Calculated properties

wurtzite Al0.67Sc0.33N with Ga on 8.33% of the cation sites, (0001) film at +3% biaxial strain, one quasi-random Al28Sc16Ga4N48 cell
functional: r2SCAN+rVV10
effective coordination of Al atoms: 4.0
average first-shell bond length of Al: 1.926 Å
effective coordination of Sc atoms: 4.2
average first-shell bond length of Sc: 2.110 Å
effective coordination of Ga atoms: 3.9
average first-shell bond length of Ga: 1.979 Å